Computed values

r2SCAN meta-GGA gives cubic AuSnSb (space group P213) a unit-cell edge length a of 6.687 angstrom, a ρ of 9.717 g/cm³, a mean nearest-neighbor separation of 2.773 angstrom, a minimum first-shell coordination distance d_min of Sb of 2.771 angstrom and a longest center-to-vertex distance in the Sb coordination polyhedron of 2.877 angstrom. DFT (PBEsol) predicts that tetragonal MnAl2B2 (space group P4/mbm) has an isotropic aggregate VS of 5.398 km/s and an elastic Debye temperature θD of 837.0 K. TASK predicts that RbAlS2 (space group P42/m) has an orientationally averaged effective hole mass (harmonic average) of 1.695 m_0 and a median of the optical transition energies of 9.447 eV. HSE06 hybrid DFT predicts that tetragonal Na2UF8 (space group I4/mmm) (under biaxial strain of +1.2% in the (001) plane) has a strain component in the direction normal to (001) of -0.479 %.